With r2SCAN + a Boltzmann size-effect model, we obtain for GaPtSc in Pnma ((100) top surface, current in that plane and perpendicular to [010], single crystal with fully diffuse surfaces) (remark: not checked against measurements; its bulk resistivity comes from a calculation that missed its lab check) a square-wire resistivity at 295 K (5 nm wide) of 81.8 μΩ cm, a square-wire resistivity at 295 K (10 nm wide) of 61.4 μΩ cm and a square-wire resistivity at 295 K (20 nm wide) of 51.1 μΩ cm.
With LAK ΔSCF on r2SCAN geometries, we obtain for an O atom (neighbours Ga at 1.85 Å (which has 5 O), Zn at 1.97 Å (4 O), In at 2.20 Å (6 O), In at 2.58 Å (6 O)) in amorphous 2:1:2 indium-gallium-zinc oxide (defect-free, quenched sample 6) (remark: not checked against measurements; a learned potential made the glass) a core-level O 1s binding-energy shift (relative to its element's mean in the defect-free film) of -0.42 eV.
With DD-r2SCAN, we obtain for P incorporated on the O sublattice in zinc(II) oxide (ZnO) (net spin 0 μB at charge +7 and 1 μB at charge +6) (remark: it has rearranged away from the named sites; the same atoms are lower as another defect; an unsure charge correction; one vibration describes it poorly; such barriers missed their lab check, and real ones can be far lower) a classical capture barrier from the configuration-coordinate curves (hole capture at charge +6) of 0.13 eV.
Calculations on one impact of a neutral 50 eV Ar atom on low-cristobalite SiO2(101) carrying 4.9 non-geminal silanols per nm² (incident along the normal, aimed at a point 0.1 Å from the highest Si atom, on a line that passes 0.87 Å from O at the top and 1.68 Å from H 0.1 Å above the top, slab at 0 K) with r2SCAN+rVV10 on r2SCAN geometries (remark: not checked against measurements; a longer run might end differently; one trajectory, not a mean) yield a lasting energy change (of the relaxed slab and whatever left it, at rest, over the untouched slab and the free projectile) of 6.84 eV.
Calculations on the transition state of the gas-phase insertion SiCl4 + SiHCl → SiHCl2SiCl3 (singlet path) with ωB97X-D3(BJ) yield a Si-Cl distance (breaking bond) of 2.13 Å, a Si-Cl Mayer bond order (breaking bond) of 0.92, a Si-Si distance (forming bond) of 2.67 Å, a Si-Si Mayer bond order (forming bond) of 0.49, a Si-Cl distance (forming bond) of 2.49 Å and a Si-Cl Mayer bond order (forming bond) of 0.46.
With harmonic transition-state theory on rev-vdW-DF2, we obtain for the reaction HCOOH* → HCOO* + H* on Rh(111) precovered with 3.0 CH2CHCH2 per nm² (1.01 nm² cell) (remark: this method missed its lab check on clean surfaces' barriers) a log10 of the forward rate constant in s⁻¹ (200 °C) of 12.6, a log10 of the forward rate constant in s⁻¹ (300 °C) of 12.7, a log10 of the forward rate constant in s⁻¹ (400 °C) of 12.8 and a log10 of the backward rate constant in s⁻¹ (300 °C, per site at unit coverages) of 5.7.
Calculations on amorphous Si2N2O with NH2 (1.7 nm⁻²), OH (3.4 nm⁻²) and NH (3.4 nm⁻²), after adsorption of HF at 6.8 nm⁻² (1.18 nm² cell) with r2SCAN+rVV10 (remark: a rebuilt layer, which a real surface needn't reach; one patch of a glass that a learned potential made; the starting surface has a lower form) yield a mean Bader charge (added H bonded to 1 N) of 0.41 e and a mean H-N bond length (added H bonded to 1 N) of 1.013 Å.
With rev-vdW-DF2, we obtain for MoOBr* on Mo3Si(110) (Si-terminated) with 8.9 O per nm² pre-adsorbed (1.35 nm² cell) (remark: this method missed its lab check on clean surfaces; the surface itself rearranges; the layer has a lower arrangement that the search missed) an adsorption energy (negative if bound) of -4.96 eV.
With rev-vdW-DF2, we obtain for solid C10H20ClN2Sb (SMILES CC(C)(C)[N]1C=C[N](C(C)(C)C)[Sb]1[Cl]) (molecular crystal, space group Pbca, 8 formula units per primitive cell) (remark: this method missed its lab check on differences between like compounds; probably too high, as the crystal has no thermal expansion or disorder; the crystal's bond lengths may be wrong, to judge by measurements) a sublimation entropy at 298 K and 1 bar of 213 J/(mol K).
With r2SCAN meta-GGA, we obtain for substitutional Sb on the Ta site in amorphous Ta75Si25 (mean over sites) (remark: not checked against measurements; a learned potential made the glass) a substitution energy (against bulk Sb and bulk Ta) of 1.45 eV.
With HSE06 hybrid DFT, we obtain for a Ta–Sn defect pair (Ta_Hf–Sn_Hf) in monoclinic hafnia in P21/c (net spin 1 μB at charge 0 and 0 μB at charge -1) (remark: one charge is never the lowest (negative U); the host also self-traps holes; such barriers missed their lab check, and real ones can be far lower) a classical capture barrier from the configuration-coordinate curves (hole capture at charge -1) of 2.16 eV and a Marcus capture barrier (hole capture at charge -1) of 2.03 eV.
Calculations on indium zinc oxide (amorphous, 5 In per 1 Zn) (defect-free, quenched sample 3) with HSE06 ΔSCF on r2SCAN geometries (remark: such values missed their lab check; a learned potential made the glass) yield a change in the mean binding-energy difference O 1s less In 3d (relative to crystalline In2O3) of -0.15 eV and a change in the mean binding-energy difference O 1s less Zn 2p (relative to crystalline ZnO) of -0.52 eV.
With DFT-LDA, we obtain for a bilayer of MoSiGeN4 (N-Ge-N-Mo-N-Si-N from the bottom) on MoSi2N4 in AbBcBbA BaAcAaB stacking (sites lettered from the bottom, anions in capitals, strained to a common lattice) (remark: not checked against measurements) an interlayer spacing between the facing atomic planes of 2.799 Å, an electrostatic potential step (vacuum above minus below) of 644.3 mV, an interlayer shear mode of rigid layers of 23.8 cm-1 and an interlayer breathing mode of rigid layers of 31.2 cm-1.
With optB86b-vdW on r2SCAN geometries, we obtain for Ru on Si's site in NiSi2 in Fm-3m (remark: not checked against measurements) a solution energy (against bulk Ru and bulk Si) of 0.07 eV.
Calculations on a Ga atom (bonded to 4 O; 3.23 Å from the defect) at an O vacancy holding one H (charge -1; as H on metal; the missing O was bonded to 3 Ga; nearest metals Ga at 1.6 Å, Ga at 1.7 Å, Ga at 2.2 Å, Ga at 3.2 Å and Ga at 3.3 Å) in gallium zinc oxide (amorphous, 5 Ga per 1 Zn) with LAK on r2SCAN geometries (remark: such values missed their lab check; a learned potential made the glass; metals trap two of the electrons; the sign means little, as η is near 1) yield a quadrupole coupling C_Q of ⁷¹Ga of -20.8 MHz.
With r2SCAN+rVV10, we obtain for a single Co adatom on Ta(110) with Pd in a quarter of its top layer (remark: not checked against measurements; functionals disagree on its spin; the added element's arrangement is assumed) a hopping diffusion barrier in the easiest direction of 0.700 eV.
With ωB97X-V, we obtain for the RuOF4 + Zn(C2H5)2 → RuO(C2H5)F3 + Zn(C2H5)F ligand-exchange transition state in the gas phase (singlet path) a magnitude of the imaginary frequency of 124 cm-1 and a total Hirshfeld charge on the first reactant's atoms of -0.01 e.
Calculations on a C atom (in a molecule with no bond to the surface; bonded to 3 H and Si; one of 6 alike) of intact adsorbed SiMe3(NHSiMe3) on bare Ir(111) (coverage 0.98 per nm²) with r2SCAN on r2SCAN+rVV10 geometries (remark: at best metastable, as a reacted form is lower) yield a Bader charge of C (ground state) of -0.76 e and a range of the initial-state C 1s shifts over the like atoms (highest less lowest) of 0.37 eV.
Calculations on the fourth intermediate in the aqueous cleavage of the Si-Si bond of SiF2-Si on an edge of a ten-atom cage cut from silicon and capped with H, as on a (100) face (a cluster model of silicon) by NH2O⁻ (3 further explicit waters, etchant at 1 mol/L, associative path; at this point: with the bond broken and a new group on the center) with ωB97M-V/SMD//B3LYP-D4 yield an intrinsic atomic orbital charge on the central Si of 1.61 e and an intrinsic atomic orbital charge on the leaving Si of -0.42 e.
Calculations on the nearest metal to an H on metal at an O vacancy holding two H (charge 0) in gallium zinc oxide (amorphous, 1 Ga per 1 Zn) with HSE06 ΔSCF on r2SCAN geometries (remark: not checked against measurements; a learned potential made the glass; some sites include a lasting rearrangement of the glass) yield a core-level Zn 2p binding-energy shift (relative to its element's mean in the defect-free film, mean over 7 sites where that is Zn) of 0.05 eV, a core-level Zn 2p binding-energy shift (relative to its element's mean in the defect-free film, lowest of 7 sites where that is Zn) of -0.19 eV, a core-level Zn 2p binding-energy shift (relative to its element's mean in the defect-free film, highest of 7 sites where that is Zn) of 0.46 eV and a scatter (1σ) of the core-level Zn 2p binding-energy shift (over 7 sites where that is Zn) of 0.21 eV.
Calculations on the reaction Sr-O + H2 → Sr-H + H-O of one molecule with one Sr-O bond in SrTiO3 glass (at one 2.55 Å bond picked for a low transition state, with the attacked Sr bonded to 8 O, and the leaving O to 2 Ti and 2 Sr at angles of 99°, 118° and 155° to the bond) with rev-vdW-DF2 on r2SCAN+rVV10 geometries (remark: the same calculation in r2SCAN+rVV10 missed its lab check on reaction energies; a learned potential made the glass; other bonds change too; the search is unsure in glasses with a metal; reducing the cations instead may be far more favourable; the attacked bond doesn't fully break) yield a reaction energy (from the free gas and the empty glass, negative if favourable) of 0.41 eV.
With PBE0-D3(BJ)/SMD//B3LYP-D4, we obtain for Si–N bond cleavage in the silicon nitride cluster model Si(NH2)F2-N(SiH3)2 by F⁻ with NH4⁺ in aqueous solution (3 further explicit waters, etchant at 1 mol/L, its parts already together, associative path) (remark: this method missed its lab check; the vibrations don't confirm a saddle) a Gibbs energy of the first transition state relative to the separated reactants (Si-F forms, 25 °C) of 31.6 kJ/mol.
With PBEsol on r2SCAN+rVV10 geometries, we obtain for Ruddlesden-Popper Ba4Ti3O10 (stress-free, space group Fmm2, the ideal Ruddlesden-Popper cell's axes a ≤ b) (remark: not checked against measurements) a mean Born effective charge of O along a of -2.95 e, a mean Born effective charge of O along b of -2.95 e and a mean Born effective charge of O along c of -2.90 e.
With ωB97M-V//ωB97X-D3(BJ), we obtain for the bimolecular gas-phase exchange SiH2F2 + BH3 → SiH3F + BH2F (remark: not checked against measurements) a reaction enthalpy at 298 K of 1.6 kJ/mol, a Gibbs energy of reaction at 100 °C and 1 bar of -2.2 kJ/mol, a Gibbs energy of reaction at 200 °C and 1 bar of -3.0 kJ/mol, a Gibbs energy of reaction at 300 °C and 1 bar of -3.8 kJ/mol and a Gibbs energy of reaction at 400 °C and 1 bar of -4.5 kJ/mol.
With HISS, we obtain for a Si dangling bond back-bonded to three Si atoms near the Al2O3/Si(001) interface (0.5 Å into the Si from interface 2, the lower (001) face of Si against Al2O3, total charge 0, reaction: Si-F + H2O → Si-OH + HF) (remark: one path at one site in one model; an end point may not be fully relaxed; more than one step, with one saddle converged; not checked against measurements) a forward barrier of 1.55 eV.
Calculations on interstitial K diffusion in indium(III) phosphide (InP) (path: the lowest for long-range travel, charge +1) with DFT (PBEsol) (remark: the same calculation in r2SCAN missed its lab check) yield a migration volume (positive if pressure raises the barrier) of 6.2 Å³, a slope of the migration barrier with tensile biaxial strain in the (001) plane of -23 meV/%, a slope of the migration barrier with tensile strain under uniaxial stress along [110] (minimum over orientations) of -56 meV/% and a slope of the migration barrier with tensile strain under uniaxial stress along [110] (maximum over orientations) of 33 meV/%.
With harmonic transition-state theory on optB88-vdW//rev-vdW-DF2, we obtain for the decomposition of SiH2I2* to SiHI2* + H* over Co/Si-terminated CoSi(100) in the presence of coadsorbed CO (3.4 nm⁻²) (1.17 nm² cell) (remark: the same calculation in rev-vdW-DF2 missed its lab check on clean surfaces' barriers; an adsorbed state may be short-lived) a log10 of the forward rate constant in s⁻¹ (200 °C) of 10.7, a log10 of the forward rate constant in s⁻¹ (300 °C) of 11.1 and a log10 of the forward rate constant in s⁻¹ (400 °C) of 11.5.
With r2SCAN + transition-state theory, we obtain for Cl on O's site in amorphous InGaZnO4 (cooled at 270 K/ps) (mean over sites) (remark: a learned potential made the glass; not checked against measurements; a lower hop is often missed; one hop doesn't show how mobile it is) a log10 of the lowest-barrier hop's rate per second (charge +1, Cl moves to another place, at 100 °C) of -11.4, a log10 of the lowest-barrier hop's rate per second (charge +1, Cl moves to another place, at 250 °C) of -4.3 and a log10 of the lowest-barrier hop's rate per second (charge +1, Cl moves to another place, at 400 °C) of -0.4.
Calculations on the gas-phase dissociative electron attachment e⁻ + AlBr3(thf) → AlBr2(thf)⁻ + Br (thf: tetrahydrofuran) with CCSD(T)//ωB97X-D3(BJ) (remark: not checked against measurements) yield a thermochemical threshold energy at 0 K of 3.06 eV.
With DFT (PBEsol), we obtain for randomly placed F atoms on W sites in W in Im-3m (6.0 per 100 lattice sites) (remark: many defects may have changed form on relaxing) a root-mean-square displacement of the atoms from their lattice sites of 0.27 Å and a largest principal strain against the perfect crystal at equal volume (in any cell, uncertain by up to 2 points) of 0.1 %.
Calculations on cubic SrTiO3 (Pm-3m) with Si on 6.25% of the Ti sites (1.0×10²¹ cm⁻³) (periodic array of neutral dopants, at the undoped r2SCAN lattice, no spin-orbit coupling) with TASK on r2SCAN geometries (remark: not checked against measurements) yield a shift of the valence band edge on doping (aligned at the host's cores) of 0.058 eV, a spectral weight kept by the valence band edge of 98 %, a share of the valence band edge on Si of 0.0 %, a shift of the conduction band edge on doping (aligned at the host's cores) of 0.016 eV, a spectral weight kept by the conduction band edge of 85 % and a share of the conduction band edge on Si of 0.0 %.
Calculations on the clean RuO2(110) surface with an adsorbed Al_6 cluster (lowest heaped or upright form) with DFT (PBEsol) (remark: the slab's magnetism may be an artefact) yield a shortest Al-Al distance within the cluster of 2.51 Å, a shortest distance to a surface O atom of 1.76 Å, a net Bader charge on the cluster of 7.95 e, a net Hirshfeld spin moment on the cluster of 0.0 μB and an adhesion energy against the free cluster frozen in this shape (positive if bound) of 16.86 eV.